{"formula": "amorphous Ga-Zn oxide (Ga:Zn = 1:5)", "case": "O atom (bonded to 1 Ga and 2 Zn; 3.70 Å from the defect) at an O vacancy (charge 0; the missing O was bonded to 4 Zn; nearest metals Zn at 1.5 Å, Zn at 1.8 Å, Zn at 1.9 Å, Zn at 2.5 Å and Zn at 3.3 Å)", "xc": "DFT-r2SCAN", "remark": "not checked against measurements; a learned potential made the glass; with the core hole its sign may differ", "initial-state O 1s core-level binding energy shift relative to the O average in the defect-free film [eV]": 0.28, "O 1s binding energy shift in the initial-state approximation, relative to the same atom without the defect [eV]": 0.03}
{"formula": "hydroxylated m-ZrO2(-111) at a bridging OH coverage of 4.5 nm⁻²", "case": "N atom (in C4H13HfN2O; bonded to 2 C and Hf) of the adsorbed product of the step O-Hf(NMe2)3* + H2O → O-Hf(NMe2)2(OH)* + HNMe2 (earlier: Hf(NMe2)4 binds at O-H and loses NMe2 as HNMe2), at a coverage of 0.75/nm²", "xc": "r2SCAN+rVV10", "remark": "the product may have lower forms", "interatomic distance between bonded N and C atoms [Å]": 1.45, "interatomic distance between bonded N and Hf atoms [Å]": 2.06, "perpendicular height above the outermost heavy atom of the adsorbate-free substrate [Å]": 3.2}
{"formula": "reaction Ti(N(CH3)2)2Cl2* + SiH3* → Ti(N(CH3)2)2Cl* + SiH3Cl* on Si-terminated C49-TiSi2(021) (axes a < c < b)", "xc": "harmonic transition-state theory on rev-vdW-DF2", "remark": "this method missed its lab check on barriers", "log10 of the forward reaction rate per site in s⁻¹ at unit coverages and 200 °C": 1.5, "log10 of the forward reaction rate per site in s⁻¹ at unit coverages and 300 °C": 3.5, "log10 of the forward reaction rate per site in s⁻¹ at unit coverages and 400 °C": 4.8, "base-10 logarithm of the per-site reverse rate constant in s⁻¹ at 300 °C and unit coverages": 10.7}
{"formula": "α-quartz germanium oxide", "case": "Hf(Ge)–N(O) pair, charge +1, spin 1, about C1 symmetry, nucleus: O with 1 Ge at 1.73 Å and 1 Hf at 1.90 Å, 2.88 Å from the atom with the most spin", "xc": "PBEsol on HSE06 geometries", "isotropic hyperfine interaction with the oxygen-17 nucleus [MHz]": -0.69, "anisotropic part b of the ¹⁷O hyperfine interaction (A∥ = a_iso + 2b) [MHz]": -1.80, "quadrupolar coupling constant χ of oxygen-17 [MHz]": -4.55, "Voronoi spin population of the atom [electrons]": 0.022}
{"formula": "SiO2(101) (α-cristobalite, 4.9 single silanols/nm²)", "case": "band of the bend of OH bonded to Ta (one mode per cell) at the reacting site after the step Ta-O-H* + HfCl4 → Ta-O-HfCl3* + HCl (earlier: TaCl5 binds at O-H and loses Cl as HCl, then H2O replaces the grafted group's Cl with OH, releasing HCl (four times)), slab model with a cell area of 1.6 nm²", "xc": "DFT-PBEsol", "remark": "such values missed their lab check in r2SCAN+rVV10; the product may have lower forms", "harmonic frequency [cm-1]": 501}
{"formula": "gallium zinc oxide (amorphous, 1 Ga per 2 Zn)", "case": "O atom (bonded to 3 Ga; 3.45 Å from the defect) at an O vacancy (charge 0; the missing O was bonded to 1 Ga and 2 Zn; nearest metals Zn at 1.3 Å, Ga at 1.6 Å, Zn at 2.2 Å, Zn at 3.4 Å and Ga at 3.4 Å)", "xc": "DFT-r2SCAN", "remark": "such values missed their lab check; a learned potential made the glass", "¹⁷O quadrupolar coupling constant C_Q [MHz]": 3.76, "EFG asymmetry parameter η": 0.54}
{"formula": "hexagonal Al5W", "sg": "P6_322, No. 182", "case": "C(i)–V(Al) pair, Al vacancy at Wyckoff 2b", "xc": "RPBE + defect scattering theory", "remark": "not checked against measurements; only the initial slope, as a whole at.% may add far less", "direction-averaged residual resistivity per atomic percent in the dilute limit [μΩ cm per at.%]": 36.1}
{"formula": "6-atom rhenium nucleus on the clean NiAl(110) surface", "case": "unreacted adsorbed state", "xc": "RPBE", "remark": "the same calculation in r2SCAN+rVV10 missed its lab check", "energy of the non-flat (heaped or upright) geometry referenced to the flat-lying geometry [eV]": 0.37}
{"formula": "polar o-HfO2 co-doped on the cation sublattice with Ca (3.12%) and Mo (3.12%)", "case": "0 GPa, Hf30CaMoO64 quasirandom supercell, single configuration", "xc": "DFT-PBEsol", "remark": "not checked against measurements", "a lattice parameter [Å]": 5.234, "b-axis length [Å]": 5.022, "c lattice parameter [Å]": 5.050}
{"formula": "the reaction (CH3)2NNH2* → CH3N(CH2)NH2* + H* on Ru(0001) precovered with 9.8 NH per nm²", "case": "1.02 nm² cell", "xc": "harmonic transition-state theory on optB88-vdW//rev-vdW-DF2", "remark": "the same calculation in rev-vdW-DF2 missed its lab check on clean surfaces' barriers; the layer rearranges into a higher form than its reference, and a lower one may exist; may be too fast, as any rise to the separated fragments isn't counted", "log₁₀ of the forward rate constant k_f (s⁻¹) at 200 °C": 0.3, "log₁₀ of the forward rate constant k_f (s⁻¹) at 300 °C": 2.2, "log₁₀ of the forward rate constant k_f (s⁻¹) at 400 °C": 3.5, "log10(s_r) at 300 °C, with s_r the reactive sticking coefficient without blocking by the layer": -8.1}
{"formula": "MgO", "sg": "Fm-3m", "case": "Li on Mg's site next to N on O's site, charge +3, spin 1/2, about Cs symmetry, nucleus: O with 1 N at 1.36 Å and 4 Mg at 2.13 to 2.41 Å, 1.36 Å from the atom with the most spin, mean of 2 alike", "xc": "r2SCAN on HSE06 geometries", "remark": "in a test radical the isotropic part was over 25% off the all-electron value", "isotropic hyperfine interaction with the oxygen-17 nucleus [MHz]": -26.9, "anisotropic part b of the ¹⁷O hyperfine interaction (A∥ = a_iso + 2b) [MHz]": -29.5}
{"formula": "a bilayer of WSSe (S-W-Se from the bottom) on WSSe (Se-W-S from the bottom) sliding from AbA BcB to AbA CaC stacking", "case": "at -2% biaxial strain, sites lettered from the bottom, anions in capitals", "xc": "HSE06-D3(BJ) on r2SCAN+rVV10 geometries", "remark": "not checked against measurements", "electrostatic potential step change (top − bottom, in vacuum) [mV]": 104.4, "switchable P_2D (half the absolute change in vertical dipole per area) [pC/m]": 0.462}